Calculated properties

Formula  Symmetry  System  Functional  Remark  Result
PbRu₂O₆(10-11) surface  P-31m  d_slab = 13.4 Å  MACE-MPA-0 (machine-learned potential)  -  surface energy γ 0.4 J/m²
CaY₂O₄  Cmcm  -  DD-PBE0  -  computed band gap 5.4 eV
La2FeCoCGe2  Cm  (010) surface, 8.0 Å film  HSE  -  electronic density of states near the Fermi level (within about 0.2 eV) 0.429 states/eV per atom
V2TiO5  Cmcm  (001) surface, 9.7 Å film  r²SCAN  doubtful: the result may have an error that comes from the set-up or the analysis  largest on-site spin moment 1.559 Bohr magnetons